{"compound": "Ba2SeH2", "space_group": "P-3m1", "system": "on the lattice of Sr2SeH2", "method": "PBE0-1/3", "calculated energy gap [eV]": 4.01}
{"compound": "w-BN", "space_group": "P63mc", "method": "revM11", "calculated energy gap [eV]": 11.94, "measured": "BN (hexagonal, P63/mmc): band gap = 6.4 eV (approximate)"}
{"compound": "ordered Na2Se0.25S0.75", "space_group": "Pm-3m", "method": "GW (G0W0@r²SCAN)", "calculated energy gap [eV]": 4.28}
{"compound": "chromium monocarbide", "space_group": "Cmcm", "system": "on the lattice of CrB", "method": "hybrid DFT (HSE06)", "calculated energy gap [eV]": 0.00}
{"compound": "Nb3TaCN", "space_group": "Cm", "method": "HSEsol+SOC", "calculated energy gap [eV]": 0.00}
{"compound": "SnCaTe2", "space_group": "P4/mmm", "system": "-1.5% biaxial strain in the (001) plane", "method": "SOGGA11", "calculated energy gap [eV]": 0.00}
{"compound": "Sr2AlAsO6", "space_group": "Fm-3m", "method": "hybrid DFT (HSE06)", "calculated energy gap [eV]": 3.29}
{"compound": "β-magnesium pyrovanadate", "system": "+1.6% uniaxial strain along [100]", "method": "DFT (r2SCAN)", "calculated energy gap [eV]": 3.09}
{"compound": "Ga3NP2", "space_group": "Imm2", "system": "+1.6% biaxial strain in the (001) plane", "method": "DFT (r2SCAN)", "calculated energy gap [eV]": 0.71}
{"compound": "ZnBe3SeTe3", "space_group": "Pm", "method": "DFT (LDA)", "calculated energy gap [eV]": 1.41}
{"compound": "SnCuLiMgS4", "space_group": "I-4", "system": "+3% biaxial strain in the (001) plane, other dimensions held", "method": "hybrid DFT (HSE06)", "calculated energy gap [eV]": 2.10}
{"compound": "half-Heusler ScPtSb", "space_group": "F-43m", "system": "-3% biaxial strain in the (110) plane", "method": "WC", "calculated energy gap [eV]": 0.44}